Computed values

With DFT-LDA, we obtain for monolayer SnS in the SnS-type structure (at +2% biaxial strain, in a form that is relaxed from a start with the two planes slid opposite ways, and the metals close together between the chalcogens, on the polar form's lattice) (remark: not checked against measurements) an energy relative to the polar phase of 432.64 meV per 4-atom cell.